Simulation summary

Q: What does r2SCAN+rVV10 give for a surface Ti atom (bonded to 5 N and H; 0.1 Å below the adsorbate-free surface's top heavy atom) beside the adsorbed product of the step SiH2(NEt2)2 → SiH2(NEt2)* + NEt2* on clean TiN(100) (areal coverage of 0.86 per square nanometer) (remark: the program warned about the relaxation's electronic state; the product may have lower forms)?
A: The minimum Ti–N bond length is 2.01 Å, the longest Ti–N bond is 2.28 Å and the titanium–hydrogen bond length is 2.16 Å.